Crystal & Space group & Method & Remark & Result & experimental value \\
\hline
Ca$_7$Ni$_{13}$(100) surface & Cmcm & r2SCAN & - & γ$_{surf}$ 1.0 J/m2 & - \\
Co4Fe8V3O18(PO4)3 & C2 & r2SCAN+U & - & maximum atomic magnetic moment μ$_{max}$ 3.94 μ_B; energetic preference for ferromagnetism over the lowest-lying alternative ordering -71 meV per magnetic atom & - \\
Sr$_3$NiZn$_2$Sb$_4$ & P-1 & r2SCAN & - & atomic volume 28 Å³ per atom & - \\
NiAs$_2$O$_4$ & P4$_2$/mbc & r2SCAN+U & - & density 4.70 g/cm³; decomposition energy ΔE$_d$ (compound minus competing phases) -39 meV atom⁻¹ & - \\
Tm$_3$Rh$_8$Sb$_4$ & Fm-3m & r2SCAN & 4f moments left out & net spin moment 0.0 μB/atom & - \\
Ti$_2$VO$_6$ & P4$_2$/mnm & HSE06 & - & atomic volume 10 Å³ per atom & - \\
Ni2PdCu2 & I4/mmm & r2SCAN & the magnetic order is undecided & maximum atomic magnetic moment μ$_{max}$ 0.73 μ_B; saturation magnetic polarisation J$_s$ 0.00 T; absolute DOS spin polarization at E$_F$ 0.00 %; energetic preference for ferromagnetism over the lowest-lying alternative ordering -2 meV per magnetic atom & - \\
Y$_2$HfSi & Pbcm & r2SCAN & - & atomic volume 25 Å³ per atom & - \\
Na$_2$Hg$_2$Te$_3$ & R-3m & optB86b-vdW & - & density 6.38 g/cm³; decomposition energy ΔE$_d$ (compound minus competing phases) 37 meV atom⁻¹; total density of states (TDOS) at E$_F$ 0.02 per eV per atom & - \\
In2IrO6 & P42/mnm & r2SCAN & - & bulk elastic modulus 188 GPa & - \\
CaHgPoTe & Pmmm & r2SCAN+rVV10 & - & formation energy per atom -0.8 eV atom⁻¹ & - \\
SrCaTa2O6 & Pmc21 & r2SCAN & - & bulk elastic modulus 181 GPa & - \\
ErFeC(101) surface & P4$_2$/mmc & r2SCAN & - & WF 3.1 eV & - \\
Hf$_3$P$_4$ & Pnma & r2SCAN+rVV10 & - & density 8.77 g/cm³; decomposition energy ΔE$_d$ (compound minus competing phases) 215 meV atom⁻¹; crystal binding energy relative to isolated atoms 5.96 eV atom⁻¹; total density of states (TDOS) at E$_F$ 0.44 per eV per atom & - \\
Ca$_2$SnS$_4$ & C2/m & TASK & - & calculated energy band gap 2.2 eV & Ca2SnS4 (orthorhombic): band gap 2.32 eV \\
ZrFeRu$_2$B$_4$ & P-6m2 & r2SCAN & the magnetic order is undecided & maximum atomic magnetic moment μ$_{max}$ 3.43 μ_B; saturation magnetic polarisation J$_s$ 0.64 T; absolute DOS spin polarization at E$_F$ 13 %; energetic preference for ferromagnetism over the lowest-lying alternative ordering 0.0 meV per magnetic atom & - \\